According to r2SCAN shifted to the HSE06 gap + spin-orbit coupling, BaPbBr₄ (P4/mmm) has a refractive index at long wavelengths of 2.06, an electronic permittivity of 4.25, a refractive index at 589 nm of 2.16, a birefringence at long wavelengths of 0.013, a birefringence at 589 nm of 0.021 and a Abbe number of 13.